Simulation summary

Sr₃Ir₈B₆ [Fmmm, #69] / r2SCAN / plasma frequency ωp: 3.14 eV / Fermi velocity vF (rms): 5.29 ×10⁵ m/s / product of resistivity and mean free path: 27.9 ×10⁻¹⁶ Ω m² / plasma frequency along the direction where it is lowest: 2.37 eV / ħω_p (max): 3.58 eV / figure of merit ρλ along the optimal transport axis: 22.6 ×10⁻¹⁶ Ω m²